According to harmonic transition-state theory on optB88-vdW//rev-vdW-DF2, the reaction Ir(CH2CHCHCH2)(Cp)* → Ir(CH2CHCHCH2)* + (Cp)* on Ir(111) precovered with 5.6 CO per nm² (1.61 nm² cell) (remark: the same calculation in rev-vdW-DF2 missed its lab check on clean surfaces' barriers; any barrier to entering the layer is left out; the saddle is mainly another motion than the bond's breaking; may be too fast, as any rise to the separated fragments isn't counted) has a log10(reaction probability per collision from the gas) at 300 °C, site blocking by the layer ignored of -5.3. At the harmonic transition-state theory on RPBE//rev-vdW-DF2 level, the reaction Rh(cod)(Cp)* → Rh(cyclo[CCHCHCHCH])(cod)* + H* on Rh(211) precovered with 1.1 (Cp) per nm² (1.78 nm² cell, cod: 1,5-cyclooctadiene) (remark: may be too fast, as any rise to the separated fragments isn't counted) shows a log10(reaction probability per collision from the gas) at 300 °C, site blocking by the layer ignored of -20.2. According to harmonic transition-state theory on rev-vdW-DF2, the breakup of surface-bound Mo(C6H6)2 into adsorbed Mo(C6H6) and C6H6 fragments on the (110) face of molybdenum already carrying 4.6 NH per square nanometer (1.75 nm² cell) (remark: this method missed its lab check on clean surfaces' barriers; any barrier to entering the layer is left out; the saddle is mainly another motion than the bond's breaking; may be too fast, as any rise to the separated fragments isn't counted) has a log10(reaction probability per collision from the gas) at 300 °C, site blocking by the layer ignored of -0.7. According to harmonic transition-state theory on RPBE//rev-vdW-DF2, the reaction Ru(CH2CHCHCH2)(PhEt)* → Ru(cyclo[C(CHCH3)CHCHCHCHCH])(CH2CHCHCH2)* + H* on Ru(0001) precovered with 7.5 O per nm² (1.59 nm² cell, PhEt: ethylbenzene) (remark: may be too fast, as any rise to the separated fragments isn't counted) has a log10(reaction probability per collision from the gas) at 300 °C, site blocking by the layer ignored of -16.1.